DFT results

We ran PBEsol on Li₂H₈AsPC₂O₆ (P2₁) (remark: doubtful: it includes the strain energy of another functional's geometry) and found that its E_form is -1.09 eV per atom.

When a 2D form of IrNiSe₄ (C2/m) (layer number N = 1) is calculated with rVV10, the DOS near EF (about ±0.2 eV) is 0.665 states/eV per atom.

We ran PBEsol on a cobalt-for-palladium substitution (site 1 of 4) in Pd₁₃Al₉ (P3̄m1) (on 1 of 26 sublattice sites) and found that its DOS near EF (about ±0.4 eV) is 0.382 states/eV per atom, its degree of spin polarisation around EF is -18.53 %, its total spin moment ms of the cell is 1.472 μB and its maximum local spin moment is 1.470 μB.

We ran DD-r²SCANH on a neutral P-on-N antisite (site 2 of 2) in Al6N2P3As (Cm) (36-atom cell) and found that its calculated largest spacing between adjacent energy levels near the Fermi level is 1.768 eV and its calculated energy gap between occupied and unoccupied states is 1.768 eV.